DFT results

formula; symmetry; case; theory; remark; result
GeO6Si2; C2; +2.4% uniaxial deformation along [001], cell otherwise fixed; GGA-PBEsol; doubtful; "shortest distance from Ge to its first shell of neighbours 1.741 Å; longest distance from Ge to its first shell of neighbours 1.745 Å"
GeSe4Sn; P2/m; -; PBE+D3(BJ); -; "shortest distance from Ge to its first shell of neighbours 2.603 Å; longest distance from Ge to its first shell of neighbours 2.603 Å"
PtNiGeSi; P21; -; GGA-PBEsol; -; "shortest distance from Ge to its first shell of neighbours 2.475 Å; longest distance from Ge to its first shell of neighbours 2.923 Å"
GeN2OSi; Cm; -1.2% isotropic strain within the (001) plane; GGA-PBEsol; doubtful; shortest distance from Ge to its first shell of neighbours 1.767 Å